Simulation summary

With r2SCAN, we obtain for In6Ni4Ca (space group I-42m) a stiffness coefficient c11 of 168 GPa, a stiffness coefficient c12 of 39.4 GPa, a stiffness coefficient c13 of 60.2 GPa, a stiffness coefficient c33 of 159 GPa, a stiffness coefficient c44 of 50.6 GPa and a stiffness coefficient c66 of 31.3 GPa.
With r2SCAN+U, we obtain for MoHf2Ba3O9 (space group C2/m) a stiffness coefficient c11 of 289 GPa, a stiffness coefficient c12 of 97.0 GPa, a stiffness coefficient c13 of 117 GPa, a stiffness coefficient c22 of 318 GPa, a stiffness coefficient c23 of 107 GPa and a stiffness coefficient c33 of 289 GPa.
Calculations on SrCO3 (space group P2_1/m) with r2SCAN yield a stiffness coefficient c44 of 18.0 GPa, a stiffness coefficient c55 of 24.6 GPa, a stiffness coefficient c66 of 47.9 GPa, a stiffness coefficient c15 of 14.1 GPa, a stiffness coefficient c25 of 4.5 GPa and a stiffness coefficient c35 of 23.7 GPa.
Calculations on In9Ni13 (space group C2/m) with r2SCAN yield a stiffness coefficient c11 of 254 GPa, a stiffness coefficient c12 of 80.8 GPa, a stiffness coefficient c13 of 89.5 GPa, a stiffness coefficient c22 of 221 GPa, a stiffness coefficient c23 of 117 GPa and a stiffness coefficient c33 of 221 GPa.
Calculations on C14H18 (space group P21/c) with r2SCAN+rVV10 yield a stiffness coefficient c46 of 5.3 GPa.
With r2SCAN, we obtain for AlNi8Fe2 (space group C2/m) a stiffness coefficient c44 of 133 GPa, a stiffness coefficient c55 of 58.4 GPa, a stiffness coefficient c66 of 134 GPa, a stiffness coefficient c15 of -20.4 GPa, a stiffness coefficient c25 of 7.3 GPa and a stiffness coefficient c35 of 27.1 GPa.
With r2SCAN, we obtain for Cu5GeP (space group P4/mmm) a stiffness coefficient c11 of 217 GPa, a stiffness coefficient c12 of 73.6 GPa, a stiffness coefficient c13 of 117 GPa, a stiffness coefficient c33 of 179 GPa, a stiffness coefficient c44 of 71.7 GPa and a stiffness coefficient c66 of 32.2 GPa.
With r2SCAN, we obtain for Mg2Pd9Ag (space group P4/mmm) a stiffness coefficient c11 of 180 GPa, a stiffness coefficient c12 of 134 GPa, a stiffness coefficient c13 of 134 GPa, a stiffness coefficient c33 of 181 GPa, a stiffness coefficient c44 of 67.0 GPa and a stiffness coefficient c66 of 65.9 GPa.